Relaxed structures from a DFT study of Ge on Si's site at the perfect screw dislocation in Si (Fd-3m)

They can include metastable forms and reference structures, such as a clean host or a free molecule. Learned potentials proposed many of the starting structures, and made any amorphous part.

The defect in the dipole's cell (GeSi575), relaxed in r2SCAN:
576
Lattice="20.3435 -18.8596 1.9249 19.8426 18.8596 -1.9245 0 0 15.3992" pbc="T T T"
Si 28.89 9.814 -0.956
Si 13.285 8.966 -0.688
Si 26.655 9.073 -0.733
Si 13.279 6.611 -0.625
Si 15.504 9.772 -0.55
Si 24.412 13.008 -0.573
Si 17.763 5.877 -0.459
Si 24.438 5.927 -0.53
Si 19.973 9.04 -0.491
Si 22.195 9.844 -0.534
Si 15.504 12.13 -0.518
Si 22.188 12.203 -0.483
Si 19.981 6.683 -0.448
Si 17.722 12.933 -0.443
Si 17.791 3.523 -0.319
Si 17.701 15.288 -0.312
Si 19.912 16.104 -0.29
Si 13.57 -0.452 0.049
Si 15.734 0.365 -0.028
Si 39.062 0.385 0.01
Si 19.851 18.455 -0.044
Si 5.596 0.441 0.081
Si 28.785 0.534 0.287
Si 24.648 -3.5 0.397
Si 13.504 -2.811 0.359
Si 5.486 2.786 0.358
Si 34.525 3.469 0.389
Si 26.868 -2.692 0.54
Si 32.307 2.647 0.511
Si 11.319 -3.702 0.643
Si 7.718 3.509 0.608
Si 11.306 -6.021 0.718
Si 7.711 5.884 0.704
Si 29.145 -6.669 0.84
Si 30.014 6.669 0.846
Si 30.021 9.028 0.92
Si 9.055 -6.687 1.043
Si 9.927 9.017 0.972
Si 9.926 6.653 1.05
Si 31.36 -5.901 1.187
Si 27.751 3.685 1.246
Si 27.763 6.004 1.171
Si 12.162 9.761 1.193
Si 25.546 9.848 1.24
Si 31.352 -3.526 1.282
Si 14.409 5.846 1.347
Si 25.545 12.213 1.301
Si 6.763 -2.665 1.379
Si 12.204 2.679 1.35
Si 16.632 6.646 1.441
Si 23.323 6.707 1.406
Si 16.626 9.002 1.391
Si 23.318 9.064 1.374
Si 18.847 9.806 1.434
Si 14.38 12.912 1.395
Si 4.544 -3.488 1.501
Si 33.584 -2.803 1.532
Si 25.566 2.795 1.53
Si 14.425 3.487 1.493
Si 21.104 5.903 1.483
Si 18.838 12.162 1.477
Si 21.056 12.967 1.466
Si 10.285 -0.549 1.602
Si 18.915 2.736 1.639
Si 21.127 3.547 1.616
Si 21.028 15.321 1.606
Si 33.474 -0.459 1.809
Si 25.5 0.436 1.841
Si 23.335 -0.381 1.918
Si 2.198 0.413 1.908
Si 12.404 0.354 1.883
Si 18.988 0.386 1.905
Si 35.699 0.359 1.91
Si 16.781 -0.43 1.955
Si 6.676 -0.339 2.028
Si 19.158 -16.123 2.18
Si 21.371 -15.311 2.204
Si 21.278 -3.54 2.209
Si 16.831 -2.783 2.186
Si 21.35 -12.958 2.336
Si 19.085 -6.694 2.343
Si 21.307 -5.895 2.349
Si 14.619 -3.589 2.29
Si 23.489 -2.723 2.256
Si 35.656 2.703 2.264
Si 4.362 3.574 2.285
Si 16.881 -12.221 2.373
Si 23.567 -12.148 2.408
Si 16.867 -9.862 2.428
Si 23.575 -9.789 2.445
Si 19.079 -9.045 2.409
Si 14.631 -5.944 2.42
Si 14.658 -13.026 2.463
Si 25.792 -6.626 2.515
Si 10.154 -2.773 2.511
Si 12.413 -9.091 2.622
Si 25.792 -8.982 2.581
Si 12.416 -6.742 2.63
Si 28.041 -3.494 2.585
Si 31.153 3.48 2.556
Si 28.029 -5.862 2.704
Si 8.813 2.868 2.655
Si 31.151 5.845 2.695
Si 28.803 0.56 2.808
Si 8.71 0.562 2.931
Si 28.892 9.828 2.9
Si 7.934 -5.868 3.035
Si 11.059 5.85 3.044
Si 32.509 -6.748 3.11
Si 28.906 2.866 3.085
Si 26.662 9.073 3.145
Si 7.946 -3.498 3.154
Si 30.249 -2.771 3.229
Si 11.061 3.484 3.183
Si 13.283 6.636 3.231
Si 26.661 6.715 3.158
Si 13.278 8.998 3.168
Si 24.438 5.932 3.329
Si 15.504 9.781 3.3
Si 22.192 9.837 3.314
Si 15.497 12.137 3.332
Si 24.409 12.997 3.265
Si 34.712 -3.591 3.449
Si 17.757 5.869 3.388
Si 19.977 6.677 3.397
Si 19.97 9.033 3.356
Si 22.187 12.195 3.364
Si 17.716 12.941 3.409
Si 3.395 -2.72 3.483
Si 15.564 2.699 3.475
Si 17.78 3.513 3.526
Si 24.455 3.577 3.455
Si 17.693 15.297 3.542
Si 36.925 -2.786 3.553
Si 22.245 2.768 3.563
Si 19.905 16.107 3.565
Si 26.768 -0.34 3.712
Si 3.242 -0.38 3.822
Si 36.874 -0.432 3.783
Si 15.605 0.357 3.829
Si 22.291 0.417 3.831
Si 39.081 0.384 3.835
Si 19.831 18.457 3.83
Si 13.38 -0.459 3.93
Si 20.101 -0.402 3.859
Si 5.407 0.436 3.899
Si 32.498 0.355 3.857
Si 22.496 -16.098 4.102
Si 18.031 -15.346 4.138
Si 17.95 -3.565 4.128
Si 20.162 -2.753 4.105
Si 30.379 -0.549 4.138
Si 24.636 -3.486 4.243
Si 13.489 -2.803 4.208
Si 5.473 2.795 4.21
Si 18.006 -12.989 4.277
Si 24.688 -12.931 4.335
Si 20.226 -12.18 4.267
Si 20.22 -9.822 4.315
Si 15.754 -6.726 4.333
Si 22.439 -6.657 4.299
Si 17.971 -5.918 4.26
Si 34.519 3.486 4.251
Si 13.538 -12.243 4.434
Si 15.751 -9.083 4.367
Si 22.444 -9.016 4.35
Si 24.662 -5.849 4.395
Si 26.856 -2.666 4.362
Si 32.297 2.679 4.39
Si 26.911 -12.15 4.507
Si 13.534 -9.89 4.503
Si 26.915 -9.794 4.522
Si 11.258 -3.526 4.458
Si 7.658 3.685 4.495
Si 11.265 -5.901 4.554
Si 7.67 6.004 4.57
Si 29.148 -6.684 4.694
Si 30.019 6.651 4.687
Si 29.143 -9.043 4.768
Si 9.931 9.026 4.824
Si 30.017 9.014 4.765
Si 9.05 -6.668 4.902
Si 9.923 6.668 4.896
Si 31.401 -6.021 5.021
Si 27.803 5.884 5.035
Si 31.413 -3.702 5.095
Si 27.811 3.509 5.131
Si 12.16 9.778 5.071
Si 25.53 9.872 5.088
Si 6.772 -2.697 5.199
Si 12.214 2.649 5.228
Si 14.409 5.833 5.194
Si 16.627 9 5.239
Si 23.312 9.066 5.225
Si 25.531 12.225 5.155
Si 4.551 -3.505 5.338
Si 14.433 3.47 5.346
Si 21.096 5.907 5.332
Si 16.631 6.641 5.29
Si 23.314 6.709 5.257
Si 18.849 9.805 5.281
Si 18.843 12.163 5.322
Si 14.382 12.914 5.254
Si 21.063 12.971 5.313
Si 33.597 -2.812 5.38
Si 25.579 2.786 5.381
Si 8.691 0.532 5.452
Si 18.907 2.737 5.485
Si 21.118 3.552 5.463
Si 21.039 15.328 5.451
Si 33.663 -0.453 5.69
Si 6.572 -0.373 5.732
Si 18.968 0.385 5.731
Si 25.689 0.442 5.659
Si 16.777 -0.432 5.759
Si 23.463 -0.373 5.76
Si 2.196 0.414 5.806
Si 35.829 0.361 5.768
Si 12.301 0.324 5.877
Si 19.165 -16.126 6.024
Si 21.377 -15.315 6.047
Si 16.823 -2.781 6.028
Si 14.613 -3.593 6.135
Si 21.289 -3.529 6.063
Si 23.505 -2.715 6.114
Si 35.675 2.701 6.106
Si 4.358 3.574 6.14
Si 21.354 -12.958 6.18
Si 16.882 -12.212 6.225
Si 19.098 -9.05 6.237
Si 19.092 -6.693 6.192
Si 21.313 -5.886 6.201
Si 14.661 -13.016 6.324
Si 23.573 -12.154 6.258
Si 16.877 -9.855 6.276
Si 23.566 -9.798 6.289
Si 14.63 -5.948 6.261
Si 12.404 -9.09 6.445
Si 25.793 -9.015 6.422
Si 12.407 -6.733 6.432
Si 25.787 -6.652 6.358
Si 28.009 -3.5 6.406
Si 8.822 2.755 6.361
Si 31.123 3.481 6.435
Si 28.011 -5.867 6.546
Si 10.163 -2.883 6.504
Si 31.135 5.85 6.554
Si 30.36 -0.579 6.658
Si 28.888 9.814 6.744
Si 10.267 -0.577 6.781
Si 7.917 -5.863 6.894
Si 30.257 -2.885 6.935
Si 11.043 5.846 6.887
Si 32.503 -6.727 7.008
Si 7.916 -3.498 7.033
Si 11.03 3.478 7.005
Si 26.652 6.725 6.959
Si 13.286 8.966 7.011
Si 26.654 9.073 6.967
Si 28.915 2.756 7.078
Si 13.28 6.611 7.075
Si 15.505 9.773 7.149
Si 24.412 13.008 7.126
Si 17.763 5.877 7.24
Si 24.438 5.927 7.17
Si 19.973 9.04 7.208
Si 22.195 9.845 7.166
Si 15.504 12.13 7.181
Si 22.188 12.203 7.217
Si 34.709 -3.592 7.305
Si 3.415 -2.721 7.324
Si 15.58 2.708 7.334
Si 24.45 3.572 7.299
Si 19.981 6.683 7.251
Si 17.722 12.933 7.257
Si 36.919 -2.784 7.414
Si 22.237 2.767 7.403
Si 17.791 3.523 7.38
Si 17.701 15.288 7.388
Si 19.912 16.104 7.409
Si 32.394 0.322 7.562
Si 22.287 0.414 7.634
Si 13.569 -0.451 7.749
Si 3.372 -0.378 7.678
Si 20.081 -0.402 7.685
Si 26.665 -0.371 7.706
Si 36.873 -0.434 7.682
Si 15.733 0.367 7.672
Si 39.062 0.386 7.709
Si 19.851 18.455 7.655
Si 5.596 0.441 7.78
Si 22.489 -16.092 7.961
Si 18.042 -15.339 7.983
Si 17.942 -3.563 7.973
Si 20.154 -2.753 7.95
Si 28.784 0.532 7.986
Si 18.013 -12.985 8.123
Si 20.232 -12.179 8.112
Si 22.437 -6.663 8.149
Si 17.965 -5.92 8.105
Si 24.645 -3.504 8.096
Si 13.503 -2.811 8.059
Si 5.487 2.786 8.058
Si 34.525 3.47 8.088
Si 24.69 -12.93 8.195
Si 20.223 -9.823 8.156
Si 15.75 -9.082 8.215
Si 22.444 -9.019 8.199
Si 15.745 -6.724 8.183
Si 24.66 -5.862 8.242
Si 26.865 -2.695 8.239
Si 32.307 2.647 8.21
Si 13.524 -12.231 8.287
Si 13.522 -9.866 8.348
Si 11.318 -3.702 8.343
Si 7.718 3.509 8.307
Si 26.905 -12.129 8.405
Si 26.909 -9.778 8.397
Si 11.305 -6.021 8.418
Si 7.711 5.884 8.403
Si 29.145 -6.67 8.539
Si 30.014 6.669 8.546
Si 29.145 -9.034 8.618
Si 30.019 9.028 8.62
Si 9.054 -6.687 8.743
Si 9.928 9.017 8.67
Si 9.926 6.653 8.75
Si 31.359 -5.901 8.886
Si 27.75 3.685 8.946
Si 27.763 6.004 8.871
Si 12.163 9.761 8.892
Si 25.545 9.849 8.94
Si 31.352 -3.526 8.982
Si 14.409 5.846 9.047
Si 25.545 12.213 9.001
Si 6.763 -2.665 9.078
Si 12.204 2.679 9.05
Si 16.632 6.646 9.14
Si 23.323 6.708 9.106
Si 16.626 9.002 9.091
Si 23.318 9.065 9.074
Si 18.847 9.806 9.133
Si 14.38 12.912 9.094
Si 4.544 -3.488 9.2
Si 33.584 -2.803 9.231
Si 25.565 2.794 9.23
Si 14.424 3.488 9.193
Si 21.104 5.904 9.183
Si 18.838 12.162 9.176
Si 21.056 12.967 9.166
Si 10.285 -0.549 9.302
Si 18.915 2.736 9.339
Si 21.127 3.547 9.316
Si 21.028 15.321 9.306
Si 33.474 -0.459 9.509
Si 25.499 0.435 9.54
Si 23.335 -0.381 9.617
Si 2.199 0.413 9.605
Si 12.404 0.355 9.583
Si 18.988 0.386 9.604
Si 35.699 0.359 9.609
Si 16.781 -0.429 9.654
Si 6.676 -0.339 9.727
Si 19.158 -16.122 9.879
Si 21.369 -15.306 9.901
Si 21.278 -3.539 9.908
Si 16.83 -2.781 9.884
Si 21.348 -12.951 10.032
Si 19.087 -6.699 10.037
Si 21.306 -5.894 10.048
Si 14.618 -3.588 9.989
Si 23.488 -2.723 9.955
Si 35.656 2.703 9.964
Si 4.362 3.575 9.984
Si 16.881 -12.22 10.072
Si 23.566 -12.147 10.108
Si 16.874 -9.862 10.122
Si 23.566 -9.789 10.141
Si 19.095 -9.056 10.076
Si 14.63 -5.943 10.119
Si 14.658 -13.026 10.162
Si 25.791 -6.627 10.214
Si 10.154 -2.773 10.21
Si 12.411 -9.091 10.321
Si 25.786 -8.983 10.278
Si 12.415 -6.742 10.329
Si 28.04 -3.495 10.284
Si 31.153 3.48 10.255
Si 28.028 -5.863 10.403
Si 8.813 2.868 10.355
Si 31.152 5.845 10.395
Si 28.803 0.56 10.508
Si 8.71 0.562 10.631
Si 28.892 9.828 10.6
Si 7.934 -5.867 10.735
Si 11.059 5.85 10.743
Si 32.509 -6.748 10.809
Si 28.906 2.866 10.784
Si 26.662 9.073 10.845
Si 7.946 -3.498 10.854
Si 30.248 -2.772 10.928
Si 11.061 3.484 10.883
Si 13.283 6.636 10.931
Si 26.661 6.715 10.857
Si 13.278 8.998 10.868
Si 24.438 5.932 11.028
Si 15.505 9.781 11
Si 22.192 9.838 11.014
Si 15.497 12.137 11.032
Si 24.409 12.998 10.965
Si 34.712 -3.592 11.149
Si 17.757 5.869 11.088
Si 19.977 6.677 11.097
Si 19.97 9.033 11.056
Si 22.187 12.195 11.064
Si 17.716 12.94 11.109
Si 3.395 -2.719 11.183
Si 15.564 2.699 11.175
Si 17.78 3.513 11.226
Si 24.455 3.577 11.154
Si 17.693 15.297 11.242
Si 36.925 -2.786 11.252
Si 22.245 2.768 11.263
Si 19.905 16.107 11.264
Si 26.768 -0.34 11.412
Si 3.242 -0.379 11.521
Si 36.874 -0.433 11.483
Si 15.605 0.357 11.529
Si 22.291 0.417 11.531
Si 39.081 0.383 11.534
Si 19.831 18.457 11.53
Si 13.38 -0.459 11.63
Si 20.101 -0.402 11.558
Si 5.407 0.436 11.599
Si 32.498 0.355 11.557
Si 22.496 -16.097 11.798
Si 18.031 -15.346 11.838
Si 17.95 -3.565 11.823
Si 20.162 -2.754 11.804
Si 30.379 -0.549 11.837
Si 24.636 -3.486 11.942
Si 13.489 -2.803 11.908
Si 5.473 2.795 11.909
Si 18.006 -12.989 11.975
Si 24.688 -12.931 12.035
Si 20.226 -12.18 11.967
Si 20.22 -9.822 12
Si 15.754 -6.726 12.031
Si 22.438 -6.657 11.998
Si 17.97 -5.918 11.953
Si 34.519 3.486 11.95
Si 13.538 -12.244 12.134
Si 15.751 -9.084 12.06
Si 22.443 -9.016 12.051
Si 24.661 -5.849 12.095
Si 26.856 -2.666 12.061
Si 32.297 2.679 12.09
Si 26.911 -12.149 12.206
Si 13.535 -9.89 12.198
Si 26.915 -9.794 12.217
Si 11.258 -3.526 12.157
Si 7.658 3.686 12.194
Si 11.265 -5.901 12.254
Si 7.67 6.005 12.269
Si 29.148 -6.684 12.393
Si 30.019 6.651 12.387
Si 29.143 -9.043 12.465
Si 9.931 9.026 12.523
Si 30.019 9.014 12.464
Si 9.05 -6.668 12.601
Si 9.923 6.668 12.596
Si 31.4 -6.022 12.72
Si 27.804 5.884 12.734
Si 31.412 -3.703 12.795
Si 27.811 3.509 12.831
Si 12.16 9.778 12.77
Si 25.53 9.872 12.788
Si 6.772 -2.697 12.899
Si 12.214 2.649 12.928
Si 14.409 5.833 12.894
Si 16.627 9 12.939
Si 23.312 9.066 12.925
Si 25.531 12.225 12.855
Si 4.551 -3.504 13.038
Si 14.433 3.47 13.046
Si 21.096 5.907 13.032
Si 16.631 6.641 12.99
Si 23.314 6.709 12.957
Si 18.849 9.805 12.981
Si 18.843 12.163 13.022
Si 14.382 12.913 12.954
Si 21.063 12.971 13.013
Si 33.597 -2.814 13.079
Si 25.579 2.787 13.08
Si 8.69 0.532 13.152
Si 18.907 2.737 13.184
Si 21.118 3.552 13.163
Si 21.039 15.328 13.15
Si 33.662 -0.455 13.39
Si 6.572 -0.372 13.432
Si 18.968 0.385 13.43
Si 25.689 0.443 13.358
Si 16.778 -0.434 13.458
Si 23.464 -0.373 13.459
Si 2.196 0.413 13.506
Si 35.827 0.358 13.467
Si 12.301 0.324 13.576
Si 19.165 -16.127 13.724
Si 21.379 -15.32 13.744
Si 16.824 -2.784 13.726
Si 14.614 -3.594 13.834
Si 21.289 -3.53 13.763
Si 23.506 -2.715 13.814
Si 35.673 2.697 13.805
Si 4.358 3.574 13.84
Si 21.356 -12.966 13.876
Si 16.883 -12.213 13.924
Si 19.082 -9.039 13.905
Si 19.09 -6.687 13.886
Si 21.313 -5.887 13.9
Si 14.661 -13.016 14.023
Si 23.573 -12.154 13.958
Si 16.871 -9.855 13.971
Si 23.574 -9.798 13.985
Si 14.63 -5.949 13.96
Si 12.406 -9.09 14.143
Si 25.799 -9.014 14.119
Si 12.407 -6.733 14.131
Si 25.788 -6.652 14.057
Si 28.009 -3.5 14.106
Si 8.822 2.755 14.061
Si 31.124 3.481 14.134
Si 28.012 -5.866 14.245
Si 10.164 -2.883 14.204
Si 31.135 5.85 14.253
Si 30.36 -0.579 14.358
Si 10.267 -0.577 14.48
Si 7.917 -5.863 14.594
Si 30.257 -2.885 14.634
Si 11.042 5.846 14.586
Si 32.503 -6.727 14.707
Si 7.916 -3.498 14.733
Si 11.03 3.479 14.705
Si 26.653 6.725 14.659
Si 28.916 2.757 14.778
Si 34.709 -3.593 15.005
Si 3.414 -2.721 15.025
Si 15.581 2.707 15.033
Si 24.45 3.572 14.999
Si 36.919 -2.784 15.113
Si 22.238 2.767 15.103
Si 32.394 0.322 15.261
Si 22.288 0.414 15.334
Si 3.372 -0.378 15.379
Si 20.081 -0.403 15.384
Si 26.666 -0.369 15.406
Si 36.872 -0.435 15.382
Si 20.154 -2.753 15.65
Si 22.489 -16.093 15.661
Si 18.038 -15.345 15.683
Si 17.942 -3.564 15.673
Si 18.009 -12.992 15.823
Si 20.232 -12.214 15.812
Si 22.444 -6.656 15.849
Si 17.964 -5.921 15.806
Si 24.69 -12.93 15.894
Ge 20.224 -9.822 15.856
Si 15.751 -9.081 15.915
Si 22.478 -9.007 15.899
Si 15.745 -6.724 15.883
Si 24.665 -5.856 15.942
Si 13.525 -12.231 15.987
Si 13.523 -9.866 16.048
Si 26.905 -12.128 16.105
Si 26.91 -9.778 16.097
Si 29.146 -9.034 16.318
